First-principles data

| Crystal | Symmetry | Functional | Remark | E_f [eV atom⁻¹] |
|---|---|---|---|---|
| Y2Sc4AlGaN8 | Cmmm | PBEsol | - | -1.54 |
| WMoS3O | Amm2 | revTPSS | doubtful: it includes the strain energy of another functional's geometry | -0.64 |
| Cs2FCl | P4/mbm | PBEsol | - | -2.30 |
| Hf5C2N3 | R-3m | PET-OMAD-S (machine-learned potential) | - | -1.64 |